orthorhombic Sb₂SO₆ (space group Ccce, orthorhombic), at the lattice parameters of Sb₂SeO₆
functional: r²SCAN
onset of strong absorption (10 per μm): 3.292 eV
reflectance at 589 nm: 18.27 %
refractive index at 589 nm: 2.493
extinction coefficient at 589 nm: 0.000
refractive index at 193 nm: 2.068
extinction coefficient at 193 nm: 1.718

triclinic Sc₂Y₅LaO₁₂ (space group P1, triclinic), pressurized to 3 GPa
functional: GGA-PBEsol
onset of strong absorption (10 per μm): 4.882 eV
reflectance at 589 nm: 13.50 %
refractive index at 589 nm: 2.161
extinction coefficient at 589 nm: 0.000
refractive index at 193 nm: 2.533
extinction coefficient at 193 nm: 1.153

In2Ga2Al3As7 (space group R3m)
functional: GGA-PBEsol
onset of strong absorption (10 per μm): 1.861 eV
reflectance at 589 nm: 40.56 %
refractive index at 589 nm: 4.274
extinction coefficient at 589 nm: 0.975
refractive index at 193 nm: 1.040
extinction coefficient at 193 nm: 2.524

orthorhombic BaSiO₃ (barium metasilicate) (space group P2₁2₁2₁, orthorhombic), biaxially strained by -1.2% in the (001) plane
functional: GGA-PBEsol
onset of strong absorption (10 per μm): 6.048 eV
reflectance at 589 nm: 8.510 %
refractive index at 589 nm: 1.824
extinction coefficient at 589 nm: 0.000
refractive index at 193 nm: 2.377
extinction coefficient at 193 nm: 0.317
measured: unstrained BaSiO3 (P212121): refractive index 1.67

wolframite-type indium tantalate, biaxially strained by +2% in the (010) plane
functional: HSE
onset of strong absorption (10 per μm): 5.538 eV
reflectance at 589 nm: 12.35 %
refractive index at 589 nm: 2.084
extinction coefficient at 589 nm: 0.000
refractive index at 193 nm: 3.060
extinction coefficient at 193 nm: 0.959

cubic TaAlPb₂O₆ (space group Fm-3m, cubic)
functional: mBJ
onset of strong absorption (10 per μm): 4.682 eV
reflectance at 589 nm: 15.88 %
refractive index at 589 nm: 2.325
extinction coefficient at 589 nm: 0.000
refractive index at 193 nm: 2.604
extinction coefficient at 193 nm: 1.912

orthorhombic InScS₃ (space group Cmc2₁, orthorhombic)
functional: r2SCAN+D3(BJ)
onset of strong absorption (10 per μm): 2.882 eV
reflectance at 589 nm: 23.70 %
refractive index at 589 nm: 2.897
extinction coefficient at 589 nm: 0.010
refractive index at 193 nm: 2.019
extinction coefficient at 193 nm: 1.592

tetragonal MgBe₄Te₅ (space group I-4m2, tetragonal), at the lattice parameters of Be₄CdTe₅
functional: GGA-PBEsol
onset of strong absorption (10 per μm): 3.348 eV
reflectance at 589 nm: 25.66 %
refractive index at 589 nm: 3.053
extinction coefficient at 589 nm: 0.002
refractive index at 193 nm: 1.201
extinction coefficient at 193 nm: 2.666

CdO (space group P3m1)
functional: LAK
onset of strong absorption (10 per μm): 1.931 eV
reflectance at 589 nm: 13.37 %
refractive index at 589 nm: 1.979
extinction coefficient at 589 nm: 0.513
refractive index at 193 nm: 1.719
extinction coefficient at 193 nm: 0.578
measured: CdO (rock salt): refractive index 2.49

tetragonal SnGeO₄ (space group I-4, tetragonal)
functional: r²SCAN
onset of strong absorption (10 per μm): 4.138 eV
reflectance at 589 nm: 6.926 %
refractive index at 589 nm: 1.714
extinction coefficient at 589 nm: 0.000
refractive index at 193 nm: 1.346
extinction coefficient at 193 nm: 0.276

hexagonal Cd₃S₂Se (space group P6₃mc, hexagonal), pressurized to 2 GPa
functional: B3PW91
onset of strong absorption (10 per μm): 3.719 eV
reflectance at 589 nm: 17.64 %
refractive index at 589 nm: 2.448
extinction coefficient at 589 nm: 0.004
refractive index at 193 nm: 2.397
extinction coefficient at 193 nm: 1.304

monoclinic InNbO₄ (indium niobate) (space group P2/c, monoclinic)
functional: GGA-PBEsol
onset of strong absorption (10 per μm): 3.704 eV
reflectance at 589 nm: 18.38 %
refractive index at 589 nm: 2.501
extinction coefficient at 589 nm: 0.000
refractive index at 193 nm: 1.835
extinction coefficient at 193 nm: 1.251

SiH4 (space group C2/c)
functional: mBEEF
onset of strong absorption (10 per μm): 7.666 eV
reflectance at 589 nm: 4.512 %
refractive index at 589 nm: 1.539
extinction coefficient at 589 nm: 0.000
refractive index at 193 nm: 1.866
extinction coefficient at 193 nm: 0.000

monoclinic Zr₂SOH₂Br₂ (space group Pm, monoclinic)
functional: DD-r2SCANH
onset of strong absorption (10 per μm): 3.990 eV
reflectance at 589 nm: 18.09 %
refractive index at 589 nm: 2.480
extinction coefficient at 589 nm: 0.000
refractive index at 193 nm: 2.691
extinction coefficient at 193 nm: 1.576

monoclinic PbZrBa₂O₆ (space group C2/m, monoclinic)
functional: HSE
onset of strong absorption (10 per μm): 4.577 eV
reflectance at 589 nm: 12.91 %
refractive index at 589 nm: 2.121
extinction coefficient at 589 nm: 0.000
refractive index at 193 nm: 2.486
extinction coefficient at 193 nm: 0.144

monoclinic HgMoO₄ (mercury(II) molybdate) (space group P2/c, monoclinic)
functional: TPSS
onset of strong absorption (10 per μm): 2.436 eV
reflectance at 589 nm: 27.75 %
refractive index at 589 nm: 3.216
extinction coefficient at 589 nm: 0.168
refractive index at 193 nm: 1.723
extinction coefficient at 193 nm: 1.039

tetragonal GaNaTe₂ (space group P-4m2, tetragonal), biaxially strained by -0.5% in the (001) plane
functional: GGA-PBEsol
onset of strong absorption (10 per μm): 2.300 eV
reflectance at 589 nm: 27.66 %
refractive index at 589 nm: 3.202
extinction coefficient at 589 nm: 0.220
refractive index at 193 nm: 1.439
extinction coefficient at 193 nm: 2.146

orthorhombic ScHSSe (space group Cmc2₁, orthorhombic), +3% biaxial strain parallel to (010), zero out-of-plane strain
functional: HSEsol
onset of strong absorption (10 per μm): 3.109 eV
reflectance at 589 nm: 17.81 %
refractive index at 589 nm: 2.460
extinction coefficient at 589 nm: 0.000
refractive index at 193 nm: 1.640
extinction coefficient at 193 nm: 1.322

monoclinic Al₂GaIn₃As₆ (space group Cm, monoclinic), +2.4% biaxial strain parallel to (001), zero out-of-plane strain
functional: r2SCANh
onset of strong absorption (10 per μm): 2.233 eV
reflectance at 589 nm: 33.76 %
refractive index at 589 nm: 3.738
extinction coefficient at 589 nm: 0.350
refractive index at 193 nm: 1.527
extinction coefficient at 193 nm: 2.730

HgZn5S5Se (space group P3m1), -2.4% uniaxial strain along [0001]
functional: r²SCAN
onset of strong absorption (10 per μm): 3.481 eV
reflectance at 589 nm: 20.08 %
refractive index at 589 nm: 2.617
extinction coefficient at 589 nm: 0.124
refractive index at 193 nm: 2.449
extinction coefficient at 193 nm: 1.840

chalcopyrite magnesium silicon arsenide, -4.5% biaxial strain parallel to (100), zero out-of-plane strain
functional: r²SCAN
onset of strong absorption (10 per μm): 2.842 eV
reflectance at 589 nm: 29.47 %
refractive index at 589 nm: 3.375
extinction coefficient at 589 nm: 0.005
refractive index at 193 nm: 1.763
extinction coefficient at 193 nm: 2.499

Cs4Au2PBi (space group Amm2), on the lattice of Cs4Ag2PBi
functional: HSE
onset of strong absorption (10 per μm): 2.180 eV
reflectance at 589 nm: 29.45 %
refractive index at 589 nm: 3.346
extinction coefficient at 589 nm: 0.286
refractive index at 193 nm: 1.170
extinction coefficient at 193 nm: 1.130

orthorhombic Pb₂Cs₄Cl₄IBr₃ (space group Amm2, orthorhombic)
functional: MGGAC
remark: doubtful: the k-mesh, or the interpolation on it, may be too coarse
onset of strong absorption (10 per μm): 3.353 eV

monoclinic NiN₄H₆O₄ (space group C2/m, monoclinic)
functional: r2SCAN+rVV10
onset of strong absorption (10 per μm): 2.942 eV
reflectance at 589 nm: 12.49 %
refractive index at 589 nm: 2.093
extinction coefficient at 589 nm: 0.022
refractive index at 193 nm: 0.754
extinction coefficient at 193 nm: 0.985

Hf2TiS5Se (space group P3m1)
functional: rev-vdW-DF2
onset of strong absorption (10 per μm): 1.383 eV
reflectance at 589 nm: 44.19 %
refractive index at 589 nm: 3.508
extinction coefficient at 589 nm: 2.195
refractive index at 193 nm: 2.062
extinction coefficient at 193 nm: 1.720

tetragonal Sr₂OTe (space group P4/nmm, tetragonal), pressurized to 8 GPa
functional: MS2
onset of strong absorption (10 per μm): 3.217 eV
reflectance at 589 nm: 18.77 %
refractive index at 589 nm: 2.529
extinction coefficient at 589 nm: 0.011
refractive index at 193 nm: 2.197
extinction coefficient at 193 nm: 1.754

rhombohedral KIrF₆ (potassium hexafluoroiridate(V)) (space group R-3m, rhombohedral)
functional: HSE
onset of strong absorption (10 per μm): 4.607 eV
reflectance at 589 nm: 4.495 %
refractive index at 589 nm: 1.471
extinction coefficient at 589 nm: 0.234
refractive index at 193 nm: 1.456
extinction coefficient at 193 nm: 0.130

monoclinic copper germanium sulfide (space group Cc, monoclinic)
functional: r²SCAN
onset of strong absorption (10 per μm): 1.256 eV
reflectance at 589 nm: 29.60 %
refractive index at 589 nm: 3.027
extinction coefficient at 589 nm: 0.992
refractive index at 193 nm: 2.277
extinction coefficient at 193 nm: 1.493

InAl4BP6 (space group Cm)
functional: r2SCAN+rVV10
onset of strong absorption (10 per μm): 3.310 eV
reflectance at 589 nm: 28.00 %
refractive index at 589 nm: 3.247
extinction coefficient at 589 nm: 0.046
refractive index at 193 nm: 1.615
extinction coefficient at 193 nm: 2.937

4H-tin disulfide, -2% uniaxial deformation along [11-20]
functional: rev-vdW-DF2
onset of strong absorption (10 per μm): 2.129 eV
reflectance at 589 nm: 32.63 %
refractive index at 589 nm: 3.605
extinction coefficient at 589 nm: 0.443
refractive index at 193 nm: 2.036
extinction coefficient at 193 nm: 2.825
measured: unstrained SnS2 (P-3m1): refractive index 2.85 (in the basal plane)

monoclinic BiInSb₂S₃Te₃ (space group Pm, monoclinic)
functional: r2SCAN+D3(BJ)
remark: doubtful
onset of strong absorption (10 per μm): 1.271 eV

Ga2Al2NAs3 (space group P-4m2), +2.25% biaxial strain in the (001) plane, other dimensions held
functional: GGA-PBEsol
onset of strong absorption (10 per μm): 1.374 eV
reflectance at 589 nm: 31.62 %
refractive index at 589 nm: 3.384
extinction coefficient at 589 nm: 0.758
refractive index at 193 nm: 1.254
extinction coefficient at 193 nm: 2.504